Simulation summary

Within HISS, As on Ga's site with added H near the interface of Al2O3 on cation-terminated In0.5Ga0.5As(001) (0.6 Å below interface 1 on the In0.5Ga0.5As side, top Al2O3/cation-terminated In0.5Ga0.5As(001) interface) (remark: one site in one model; one charge is only metastable; the passivant doesn't stay bonded at the defect; the same calculation in HSE06 missed its lab check) is found to have a 0/-1 trap level above the In0.5Ga0.5As valence band edge of 1.25 eV.